First-principles data

[rev-vdW-DF2 on r²SCAN+rVV10 geometries] amorphous MgSiO3, reaction Si-O + H2O → Si-OH + H-O of one molecule with one Si-O bond, at one 1.71 Å bond picked for a low product, with the attacked Si bonded to 4 O, and the leaving O to 2 Si and 1 Mg at angles of 112° and 112° to the bond (remark: the same calculation in r2SCAN+rVV10 missed its lab check on reaction energies; a learned potential made the glass; other bonds change too; the search is unsure in glasses with a metal; counted from a lower form of the glass): reaction energy (from the free gas and the empty glass, negative if favourable) = -0.64 eV
[RPBE//r²SCAN+rVV10] pristine W(110), reaction CH3O3S* → CH3O2S* + O* at a full inhibitor layer of methanesulfonic acid (bound by MeSO3H → CH3SO3* + ½ H2; 6.1 per nm²), 1.48 nm² cell (remark: r2SCAN+rVV10 missed its lab check on layers' densities and losses; the products may lie far above their lowest places): reaction energy (to the adsorbed products) = -0.70 eV
[HSE06-D3(BJ)//r²SCAN+rVV10] amorphous SiO2 with 4.1 OH per nm², reaction O-H* + SiMe2(NMe2)2 → O-SiMe2(NMe2)* + HNMe2 (SiMe2(NMe2)2 = bis(dimethylamino)dimethylsilane), 1.45 nm² cell (remark: not checked against measurements; one patch of a glass that a learned potential made; the slab has a lower form): reaction energy (from the separated reactants to the adsorbed products) = -1.67 eV, reaction energy (from the separated reactants to the separated products) = -1.25 eV, desorption energy of the gaseous product = 0.41 eV
[RPBE//r²SCAN+rVV10] bare Ru(10-10), etch step O3(g) → O (on 2 Ru) + O2 (on 2 Ru) (O3 breaking its O-O bond), 0.92 nm² cell (remark: not checked against measurements; its electronic state is in doubt; r2SCAN+rVV10's magnetism here may be an artefact): reaction energy (from the separated reactants to the product) = -5.95 eV
[r²SCAN+rVV10//rev-vdW-DF2] reaction Mo(CH2CHCH2)Cp(CO)2* → Mo(CH2CHCH)Cp(CO)2* + H* on Mo(110) (remark: this method puts whole depositions too far uphill): reaction energy (each species adsorbed separately) = -1.17 eV
[rev-vdW-DF2] detachment of CH2CHCH2 from surface-bound Ir(CH2CHCH2), with both CH2CHCH2 and Ir staying adsorbed, on Ir(111) (remark: this method puts whole depositions too far uphill): reaction energy (each species adsorbed separately) = 0.55 eV
[PBE0-D3(BJ) on r²SCAN+rVV10 geometries] amorphous Ta2O5, reaction Ta-O + H2 → Ta-H + H-O of one molecule with one Ta-O bond, lowest found in a search over such bonds (remark: the same calculation in r2SCAN+rVV10 missed its lab check on reaction energies; a learned potential made the glass; the search is unsure in glasses with a metal; reducing the cations instead may be far more favourable; the attacked bond doesn't fully break): reaction energy (from the free gas and the empty glass, negative if favourable) = 0.10 eV
[HSE06-D3(BJ)//r²SCAN+rVV10] H-passivated Si(100)-2×1 with each dimer atom bonded to one H, reaction Si-H* + Mo(MeCp)(CO)2(NO) → Si-Mo(CO)2(NO)* + MeCpH (Mo(MeCp)(CO)2(NO) = dicarbonyl(methylcyclopentadienyl)(nitrosyl)molybdenum), 1.18 nm² cell (remark: not checked against measurements): reaction energy (from the separated reactants to the adsorbed products) = 0.53 eV, reaction energy (from the separated reactants to the separated products) = 1.32 eV, desorption energy of the gaseous product = 0.78 eV
[RPBE//rev-vdW-DF2] the reaction Ti(N(CH3)2)3(Cp)* → Ti(N(CH3)2)2(Cp)* + N(CH3)2* on Al-terminated γ-TiAl(110) (remark: this method puts whole depositions too far uphill): reaction energy (each species adsorbed separately) = -1.05 eV
[rev-vdW-DF2] reaction Rh(CH2CHCHCH2)(Cp)* → Rh(CH2CHCHCH2)* + (Cp)* on Rh(111) (remark: this method puts whole depositions too far uphill): reaction energy (each species adsorbed separately) = -0.59 eV
[rev-vdW-DF2//r²SCAN+rVV10] otherwise H-covered Si(110), reaction CH3* + H* → CH4(g) (recombinative desorption) at two top atoms that surface each other across a trough (Ge-CH3 and Ge-H), 1.25 nm² cell (remark: not checked against measurements; a state with two lone dangling bonds may have a lower, spin-polarized form): reaction energy (to the separated products) = 1.20 eV, reaction energy (to the adsorbed products, before desorption) = 1.10 eV, desorption energy of the gaseous product = 0.10 eV
[optB88-vdW//rev-vdW-DF2] the reaction CuH* + H* → Cu* + H2* on Cu(111) (remark: this method puts whole depositions too far uphill): reaction energy (each species adsorbed separately) = 0.01 eV
[RPBE//rev-vdW-DF2] Al(N(CH3)2)2(Cp)* → Al(N(CH3)2)(Cp)* + N(CH3)2* on the Al/Sc-terminated Al3Sc(111) surface (remark: this method puts whole depositions too far uphill): reaction energy (each species adsorbed separately) = -0.36 eV
[r²SCAN on r²SCAN+rVV10 geometries] non-crystalline Al2SiO5, reaction Si-O + H2O → Si-OH + H-O of one molecule with one Si-O bond, at one 1.61 Å bond picked for a low transition state, with the attacked Si bonded to 4 O, and the leaving O to 1 Si and 1 Al at an angle of 122° to the bond (remark: the same calculation in r2SCAN+rVV10 missed its lab check on reaction energies; a learned potential made the glass; other bonds change too; the search is unsure in glasses with a metal; the attacked bond doesn't fully break): reaction energy (from the free gas and the empty glass, negative if favourable) = -0.31 eV
[PBE0-D3(BJ) on r²SCAN+rVV10 geometries] Si22C22O33H66 supercell representing low-k OSG (SiCOH) with one terminal methyl per Si, reaction Si-O + H2O → Si-OH + H-O of one molecule with one Si-O bond, at one 1.62 Å bond picked as typical, with the attacked Si bonded to 3 O and 1 C, and the leaving O to 2 Si at an angle of 168° to the bond (remark: the same calculation in r2SCAN+rVV10 missed its lab check on reaction energies; the glass is a bond-switching model): reaction energy (from the free gas and the empty glass, negative if favourable) = -0.13 eV
[rev-vdW-DF2//r²SCAN+rVV10] Al(111) with 3.6 I/nm² on the terrace, etch step *AlI2 + *I → AlI3(g) (the Al is an adatom, and takes I from the terrace), 1.10 nm² cell (remark: not checked against measurements; another form of the site takes a further ligand with no barrier): reaction energy (to the separated products) = 1.55 eV, reaction energy (to the adsorbed products, before desorption) = -0.32 eV
[rev-vdW-DF2] the reaction CH3C(O)O* → CH2C(O)O* + H* on Co(0001) (remark: not checked against measurements): reaction energy (each species adsorbed separately) = 0.49 eV
[HSE06-D3(BJ)//r²SCAN+rVV10] Si(001)-(2×1):H surface, apart from the reacting sites, reaction SiHCl3(g) → SiHCl2* + Cl* (dissociative adsorption; SiHCl2 goes to the Si atom and Cl to the Sb atom) at the two atoms of one dimer (bare Si and bare Sb), 2.36 nm² cell (remark: not checked against measurements; other bonds change too; the surface rearranged as it relaxed): reaction energy (from the separated reactants to the product) = -0.23 eV
[RPBE//rev-vdW-DF2] elementary step SiH2OCH(CH3)2* → SiHOCH(CH3)2* + H* over the silicon-terminated (021) facet of C49-phase TiSi2 (axis convention a < c < b) (remark: not checked against measurements; the surface itself rearranges): reaction energy (each species adsorbed separately) = 0.27 eV
[RPBE//rev-vdW-DF2] scission of chemisorbed Mo(PF3) into adsorbed Mo and adsorbed PF3 on tetragonal MoSi2(112) terminated by Si (remark: this method puts whole depositions too far uphill): reaction energy (each species adsorbed separately) = 1.43 eV
[PBE0-D3(BJ) on r²SCAN+rVV10 geometries] non-crystalline LaAlO3, reaction La-O + H2O → La-OH + H-O of one molecule with one La-O bond, mean over 3 typical bonds (remark: the same calculation in r2SCAN+rVV10 missed its lab check on reaction energies; a learned potential made the glass; the search is unsure in glasses with a metal; many such bonds gave no path; at some sites the attacked bond doesn't fully break; at some sites it includes a lasting rearrangement of the glass): reaction energy (from the free gas and the empty glass, negative if favourable) = -0.30 eV
[rev-vdW-DF2] fragmentation of adsorbed CH2NH2 into CH2 and NH2 adspecies on Al-terminated Al3Ti(110) (remark: not checked against measurements): reaction energy (each species adsorbed separately) = -0.76 eV
[optB88-vdW//rev-vdW-DF2] elementary step cyclo[C(CCH3)CCHCHCH]* → cyclo[C(CCH3)CCCHCH]* + H* on the Ni/Si-terminated NiSi(111) surface (remark: not checked against measurements): reaction energy (each species adsorbed separately) = -0.50 eV
[r²SCAN+rVV10//rev-vdW-DF2] SiBr(a) → Br(a) + Si(a) dissociation step on the Si-terminated (112) facet of tetragonal WSi2 (remark: not checked against measurements): reaction energy (each species adsorbed separately) = -0.54 eV
[rev-vdW-DF2] CHC_ads → CH_ads + C_ads on Ni2Si(100) (δ phase, Ni surface termination, Miller indices for b < a < c) (remark: not checked against measurements): reaction energy (each species adsorbed separately) = 0.79 eV
[optB88-vdW//rev-vdW-DF2] the reaction SiCl3* → SiCl2* + Cl* on Si-terminated CoSi2(111) (remark: not checked against measurements): reaction energy (each species adsorbed separately) = 0.15 eV
[rev-vdW-DF2] fragmentation of adsorbed SiBr2CH3 into CH3 and SiBr2 adspecies on Si-terminated Mo3Si(110) (remark: not checked against measurements): reaction energy (each species adsorbed separately) = 0.39 eV
[r²SCAN on r²SCAN+rVV10 geometries] borophosphosilicate glass with a 3:2:14 molar ratio of boron to phosphorus to silicon (model composition Si28B6P4O75), reaction Si-O + H2 → Si-H + H-O of one molecule with one Si-O bond, at one 1.61 Å bond picked for a low transition state, with the attacked Si bonded to 4 O, and the leaving O to 2 Si at an angle of 149° to the bond (remark: the same calculation in r2SCAN+rVV10 missed its lab check on reaction energies; the glass is a bond-switching model): reaction energy (from the free gas and the empty glass, negative if favourable) = 1.00 eV
[r²SCAN+rVV10//rev-vdW-DF2] fragmentation of adsorbed AlH(CH3)2Cl into AlH(CH3)Cl and CH3 adspecies on Al-terminated RuAl(100) (remark: this method puts whole depositions too far uphill): reaction energy (each species adsorbed separately) = 0.06 eV
[HSE06-D3(BJ)//r²SCAN+rVV10] monoclinic ZrO2(-111), hydroxylated (4.5 bridging OH per nm²), reaction C5H7O2* + H* → Hacac at a full inhibitor layer of acetylacetone (enol) (bound by Hacac + OH* → C5H7O2* + H2O; 3.0 per nm²), 1.33 nm² cell (remark: r2SCAN+rVV10 missed its lab check on layers' densities and losses): reaction energy (to the separated products) = 2.32 eV
[RPBE//rev-vdW-DF2] CN* dissociation to C* and N* on the Al/Ni termination of NiAl(110) (remark: not checked against measurements): reaction energy (each species adsorbed separately) = 0.37 eV
[rev-vdW-DF2] H2O* → OH* + H* on the Si-terminated NbSi2(10-12) surface (remark: not checked against measurements): reaction energy (each species adsorbed separately) = -1.24 eV